## titanium trialuminide (Al$_{3}$Ti) (I4/mmm), self-supporting film (orientation (112), thickness 2.97 nm), D0_22, 13 atomic layers thick, T = 300 K, transport along [1$\bar{1}$0]
PBEsol on rescaled r2SCAN geometries results
remark: not checked against measurements; functionals differ widely on its moments
ballistic conductance per unit width: 12.4 G₀/nm
area-normalized ballistic conductance: 0.325 ×10¹⁵ S/m²
per-area ballistic conductance ratio (G/A)/(G/A)_bulk: 0.663
conductivity relative to bulk at the same constant relaxation time: 0.404

## molybdenum (Mo) (Im$\bar{3}$m), randomly distributed S_Mo substitutional defects, 6.0 defects per 100 lattice sites, static lattice, directionally averaged
PBEsol + Kubo-Greenwood results
residual resistivity ρ$_{0}$: 49.8 micro-ohm cm
residual electrical resistivity normalized by defect concentration: 8.3 μΩ cm per % of sites

## amorphous indium-zinc oxide (1:2 In:Zn), O atom (neighbours Zn at 1.98 Å (which has 4 O), Zn at 2.04 Å (4 O), Zn at 2.06 Å (4 O), In at 2.17 Å (6 O)), quenched structure 7, no defects, broadening of 1 eV, energy axis shifted so the ZnO peak matches experiment
r2SCAN with half a core hole results
remark: such values missed their lab check; a learned potential made the glass
O K-edge absorption threshold (taken at a cross-section of 0.25 Mb): 531.68 eV
O K-edge absorption centroid position in the 528–548 eV window: 538.50 eV
location of the 1st of 2 maxima in the O K-edge absorption cross-section: 537.5 eV
O K-edge NEXAFS peak energy (2nd peak out of 2): 543.9 eV

## bare Ta(110) surface, ordered monolayer of the carboxylic acid C3H6O2 (R-COOH → RCOO* + ½ H2, R = ethyl), surface density 5.21 molecules per nm², 2 in each cell
optB88-vdW on rev-vdW-DF2 geometries results
remark: not checked against measurements; noisy by about 0.05 eV
WF of the uncoated surface: 4.99 eV

## wurtzite Al$_{0.67}$Sc$_{0.33}$N(0001) film sandwiched between Ti-terminated TiN(111) electrodes under short-circuit conditions, 8 cation planes thick, ordered alloy with zigzag chains of the rarer cation, rock-salt TiN strained to fit the film, abrupt single-domain model, with Sc in place of all the outermost cations at its top interface, at the top electrode
r2SCAN+rVV10 results
remark: this method missed its lab check; the electrode is strained by up to 5.6%; carriers spilled into the film in r2SCAN+rVV10, so barriers and fields reflect a pinned band edge, not the interface; includes any change in the interface's bonding
change in electron barrier height on polarisation reversal (pointing away from the electrode minus towards it): -2.10 eV
effective charge-screening length l$_{eff}$: -0.078 Å

## N$_{2}$O adsorbed on a (0001) ruthenium surface already carrying 2.5 acetylacetonate groups per square nanometer, 1.59 nm² cell, acac: acetylacetonate
rev-vdW-DF2 results
remark: this method missed its lab check on clean surfaces
E$_{ads}$ (negative if bound): -1.36 eV

## Ag(B) Σ11 (113)/[1$\bar{1}$0] symmetric tilt grain boundary, fcc Ag host with B at the boundary, 0.70 nm² per solute atom
DFT-PBEsol results
remark: only its sign in r2SCAN was checked against measurements
Rice-Wang ΔW$_{sep}$ per solute, most favorable free-surface site on either side of the fracture (< 0 embrittling): 0.39 eV

## wurtzite GaN (P63mc), Mn on Ga's site next to interstitial H, net spin 4 μB at charge +1 and 5 μB at charge 0
DFT-HSE06 results
(+1/0) charge transition level above the VBM: 1.10 eV
donor ionization energy (+1/0): 2.12 eV

## magnesium aluminum oxide (MgAl$_{2}$O$_{4}$) (Fd$\bar{3}$m), spinel-type structure
DFT-PBEsol results
a-axis length: 8.107 Å
experiment: a = 8.08 Å (spinel, 299 K, X-ray diffraction)

## m-zirconium oxide, interstitial Zr, μ$_{tot}$(q = 0) = 0 μB, μ$_{tot}$(q = -1) = 1 μB, q = 0 in a metastable atomic configuration
HISS results
remark: a lower electronic state was found; the host also self-traps holes; such values missed their lab check
vertical photoluminescence energy for hole capture at charge -1: 4.80 eV

## CH$_{3}$C(C)NCCHN(ads) → CH$_{3}$C(C)NC(ads) + HCN(ads) on CoAl(110) (Al/Co termination, Al precoverage 14.3 nm⁻²), surface cell area 0.91 nm²
optB88-vdW//rev-vdW-DF2 results
remark: the same calculation in rev-vdW-DF2 missed its lab check on clean surfaces' barriers; an adsorbed state may be short-lived; the barrier may be too high, as the path starts above the reactants' lowest state; the surface itself rearranges; the barrier may be too low, as DFT didn't follow the whole path
barrier height from the adsorbed reactant to the transition state: 1.85 eV

## rutile germanium oxide (P4$_{2}$/mnm), Co substituting for Ge, charge -2, spin 3/2, about D2h symmetry, nucleus: Ge with 6 O at 1.81 to 1.93 Å, 3.43 Å from the atom with the most spin, mean of 4 alike
DFT-HSE06 results
remark: the isotropic part lacks core polarization
smallest-magnitude principal value of the ⁷³Ge hyperfine tensor: -0.91 MHz
⁷³Ge A-tensor principal component (second largest in magnitude): -0.96 MHz
principal ⁷³Ge HFCC of greatest magnitude: -1.15 MHz

## the reaction CH3OH* → CH2OH* + H* on Rh(211) precovered with 1.7 (EtCp) per nm², 1.78 nm² cell
rev-vdW-DF2 results
remark: not checked against measurements
reaction energy relative to isolated adsorbed species, without coadsorbate interactions: -0.28 eV

## hydroxylated (001) face of anatase-phase TiO$_{2}$ bearing 4.7 terminal OH groups per square nanometer, Cl atom (bonded to 2 F, and to O of the surface) of intact adsorbed ClF3, at a coverage of 0.78/nm²
r2SCAN ΔSCF on r2SCAN+rVV10 geometries results
remark: not checked against measurements; the real surface's full reconstruction is left out; partly dissociated, with a bond stretched by over 18%; functionals disagree widely
initial-state contribution to the Cl 2p3/2 core-level shift relative to Cl bonded to 3 F in gas-phase ClF$_{3}$: -0.44 eV

## germanium (Ge) (Fd$\bar{3}$m), ordered alloy formed by replacing 1 out of every 16 Ge atoms with Si, Ge$_{15}$Si (R3m), uncharged cell, stretched in the [111] direction with all other strains free to relax
DFT-r2SCAN results
true axial stress σ$_{t}$ under 15% tensile strain: 14.6 GPa
true axial stress σ$_{t}$ under 17.5% tensile strain: 15.0 GPa
true axial stress σ$_{t}$ under 20% tensile strain: 14.7 GPa

## cerium-doped Hf$_{0.5}$Zr$_{0.5}$O$_{2}$, monoclinic P21/c polymorph, 12.5% cation-site doping, in-plane lattice fixed to the polar phase's (001) plane at 0% biaxial strain, most stable orientation of this phase, one Hf$_{14}$Zr$_{14}$Ce$_{4}$O$_{64}$ special quasirandom structure
DFT (LDA) results
remark: not checked against measurements
energy relative to the polar orthorhombic Pca2_1 film: -8.6 meV per formula unit